We ran r²SCAN on CaCo2Ga2 (I4/mmm) and found that its small-sphere absorption in water over the 400–700 nm range is 19 μm²/μm³ and its small-sphere absorption in water over the 700–1350 nm range is 3.9 μm²/μm³.